First-principles data

When a surface O atom (bonded to H and Si, and to In of the adsorbate; donating an H bond to O; 0.1 Å below the adsorbate-free surface's top heavy atom) beside the adsorbed product of the step O-InMe2* + NH3 → O-InMe(NH2)* + CH4 (earlier: InMe3 binds at O-H and loses Me as CH4) on α-cristobalite SiO2(101) slab with single (Q3) silanols at a coverage of 4.9 nm⁻² (adsorbed at a surface density of 0.61 × 10¹⁴ per cm²) is calculated with PBEsol ΔSCF on r²SCAN+rVV10 geometries (remark: its lab check passed, but had no case like this; the product may have lower forms), the core-level O 1s binding energy (from the vacuum level of the adsorbate-free surface, calibrated to one measured line) is 539.18 eV and the core-level O 1s binding-energy shift (relative to the substrate's own line) is 1.24 eV.

We ran r²SCAN ΔSCF on r²SCAN+rVV10 geometries on an O atom (bonded to H and O; accepting an H bond from N, donating an H bond to O) of intact adsorbed H2O2 on aminated monoclinic HfO2(001), with 3.8 bridging NH2 and 3.8 bridging OH per nm² (coverage 0.95 per nm²) (remark: its lab check passed, but had no case like this; the surface is metastable, as it has a lower form; less sure, as electrons probably drifted into a level that the hole pulls down) and found that its core-level O 1s binding energy (from the vacuum level of the adsorbate-free surface, calibrated to one measured line) is 537.63 eV, its core-level O 1s binding-energy shift (relative to the substrate's own line) is 2.92 eV and its final-state (screening) part of the O 1s shift (relative to the substrate's own line) is 0.64 eV.